Compound & Space group & Functional & Direct absorption edge (α = 1 μm⁻¹) [eV] & Calculated E_onset − Eg [eV] & Direct absorption edge (α = 10 μm⁻¹) [eV] & α at 589 nm (direct transitions only) [per μm] & Theoretical maximum power conversion efficiency of a 0.5 μm thick solar cell from direct absorption [%] \\
\hline
RbCr(SeO4)2 & P-3 & r²SCAN shifted to the HSE06 gap & 5.19 & 0.33 & 6.35 & 0.00 & 0.0 \\